Calculated properties

Crystal, Space group, Case, Method, Remark, Result
WSn2S6, -, sheet, PBE, doubtful, average DOS within approximately ±0.2 eV of the Fermi level 0.402 states/eV per atom
Bi2Te, #129, at 1.5 GPa, LDA, -, average DOS within approximately ±0.2 eV of the Fermi level 0.578 states/eV per atom
Sc2AlRuO6, #146, -, PBEsol, -, average DOS within approximately ±0.2 eV of the Fermi level 0.519 states/eV per atom; spin polarization around the Fermi energy -94.35 %; highest spin magnetic moment among all atomic sites 0.699 Bohr magnetons
TaNiAl2, #119, -1.5% uniaxial strain along [001], PBE, -, average DOS within approximately ±0.2 eV of the Fermi level 0.778 states/eV per atom; average electron speed at the Fermi level 3.193 10⁵ m/s; E_strain 1.574 meV per atom; uniaxial normal stress (compression negative) -2.076 GPa
RuRh, #166, -, WC, -, average DOS within approximately ±0.2 eV of the Fermi level 1.066 states/eV per atom; average electron speed at the Fermi level 5.505 10⁵ m/s
HfTiN, #31, "+3.6% uniaxial strain along [010], other dimensions held", PBE, "doubtful: the average over energy may be far from the value at the Fermi level itself, and can even change the other way", average DOS within approximately ±0.2 eV of the Fermi level 0.496 states/eV per atom
Ti2NbN3, #71, -0.75% uniaxial strain along [100], PBE, -, average DOS within approximately ±0.2 eV of the Fermi level 0.442 states/eV per atom; E_strain 0.688 meV per atom; uniaxial normal stress (compression negative) -2.793 GPa
WAl2, #225, -, PBEsol, -, average DOS within approximately ±0.2 eV of the Fermi level 1.134 states/eV per atom; average electron speed at the Fermi level 3.830 10⁵ m/s
WAl3N4, #187, on the lattice of WMo3N4, PBE, -, average DOS within approximately ±0.2 eV of the Fermi level 0.402 states/eV per atom
TiTe2, -, sheet, revPBE, -, average DOS within approximately ±0.2 eV of the Fermi level 0.477 states/eV per atom
LiIrGa2, #225, +1.5% biaxial strain in the (001) plane, vdW-DF-C09, -, average DOS within approximately ±0.2 eV of the Fermi level 0.398 states/eV per atom; average electron speed at the Fermi level 7.999 10⁵ m/s
Fe2PdPtNi4, Pmm2, -, PBEsol, -, average DOS within approximately ±0.2 eV of the Fermi level 0.822 states/eV per atom; spin polarization around the Fermi energy -61.17 %; highest spin magnetic moment among all atomic sites 3.000 Bohr magnetons
orthorhombic PdGe, -, -, r²SCAN, -, average DOS within approximately ±0.2 eV of the Fermi level 0.235 states/eV per atom
RhAl4, #87, on the lattice of CoAl4, PBEsol, -, average DOS within approximately ±0.2 eV of the Fermi level 0.322 states/eV per atom
MnPtTe2, #51, -1% uniaxial strain along [100], vdW-DF-cx, -, average DOS within approximately ±0.2 eV of the Fermi level 0.699 states/eV per atom; spin polarization around the Fermi energy -14.72 %; highest spin magnetic moment among all atomic sites 3.113 Bohr magnetons
HfZr4C2N3, Cm, -1.6% biaxial strain in the (001) plane, PBE, -, average DOS within approximately ±0.2 eV of the Fermi level 0.246 states/eV per atom; E_strain 10.99 meV per atom; mean in-plane normal stress in the tension-positive convention -9.107 GPa